First-principles data

compound & space group & theory & remark & mixing energy relative to K2ThSnSe4 and K2ThSnS4 in the P2/m structure [meV atom⁻¹] \\
\hline
K2ThSnSeS3 & Pm & r2SCAN+D3(BJ)-ATM & doubtful: it includes the strain energy of another functional's geometry & 9.421 \\